Simulation summary

PBEsol predicts that Ge3Si11 [R3m] has a bulk modulus B of 85 GPa.